YScAlN3 (P3m1), -2.4% uniaxial strain along [1-100] / r2SCAN meta-GGA / calculated band gap: 0.65 eV
rhombohedral CdZn3O4 (R3m, no. 160) / DFT (PBEsol) / bulk elastic modulus: 130 GPa
cubic Na4BrCl3 (Pm-3m, no. 221), +4.5% (001) biaxial strain, out-of-plane dimension fixed / HSE06@PBE / calculated direct band gap: 5.799 eV
trigonal SnHfS2Se2 (P3m1, no. 156), in the SnPtS2Se2 lattice / PBE+D3(BJ) / bulk elastic modulus: 65 GPa
orthorhombic Ru5Ga3 (Cmmm, no. 65) / MACE-MPA-0 (machine-learned potential) / wavenumber of the lowest-lying optical phonon at the Brillouin zone centre (negative if imaginary): -34.35 cm⁻¹
hexagonal La2Ni8ZnGa (P-6m2, no. 187) / DFT (PBEsol) / E_f: -0.37 eV per atom
Sc6GaN7 (Immm) / DFT (PBEsol) / volume: 11.0 A^3/atom
MoW3S2Se6, two-dimensional (2D) nanosheet, biaxial strain ε∥ = -3% / Stillinger-Weber (force field) / elastic strain energy: 26.91 meV per atom / average in-plane stress (tensile positive): -5.006 N/m